{"compound": "orthorhombic LuCs3As2", "space_group": "Ibam", "method": "r2SCAN+rVV10", "formation energy [eV/atom]": -0.88}
{"compound": "trigonal BaK2Te2", "space_group": "P-3m1", "method": "r2SCAN+rVV10", "formation energy [eV/atom]": -1.52}
{"compound": "monoclinic Sc2CuKTe4", "space_group": "P2/m", "method": "r2SCAN+rVV10", "formation energy [eV/atom]": -1.20}
{"compound": "rhombohedral PtLi2Si3", "space_group": "R-3m", "method": "r2SCAN", "formation energy [eV/atom]": -0.34}
{"compound": "orthorhombic Ti7Li2Na6O18", "space_group": "C2221", "method": "r2SCAN", "formation energy [eV/atom]": -2.88}
{"compound": "NdNi2As2", "space_group": "I4/mmm", "method": "r2SCAN", "formation energy [eV/atom]": -0.86}
{"compound": "monoclinic ZrPbSi2O8", "space_group": "C2/m", "method": "r2SCAN+rVV10", "formation energy [eV/atom]": -2.71}
{"compound": "B19 VPt", "space_group": "Pmma", "method": "PBE", "formation energy [eV/atom]": -0.56}
{"compound": "orthorhombic SnYF7", "space_group": "Imm2", "method": "r2SCAN", "formation energy [eV/atom]": -3.42}
{"compound": "Nb3ICl6", "space_group": "I4/mmm", "method": "r2SCAN+rVV10", "formation energy [eV/atom]": -1.42}
{"compound": "tetragonal ReThSi", "space_group": "P4/nmm", "method": "PBE", "formation energy [eV/atom]": -0.47}
{"compound": "cubic CuCs2SbCl6", "space_group": "Fm-3m", "method": "r2SCAN+rVV10", "formation energy [eV/atom]": -1.56}
{"compound": "trigonal Ca2K2Si2O7", "space_group": "P-31m", "method": "r2SCAN", "formation energy [eV/atom]": -2.96}
{"compound": "cubic IrSbTe", "space_group": "P213", "method": "r2SCAN", "formation energy [eV/atom]": -0.48}
{"compound": "orthorhombic ZrPbS3", "space_group": "Pnma", "method": "r2SCAN", "formation energy [eV/atom]": -1.36}
{"compound": "tetragonal Sn3La7C2", "space_group": "I4/mmm", "method": "r2SCAN", "formation energy [eV/atom]": -0.67}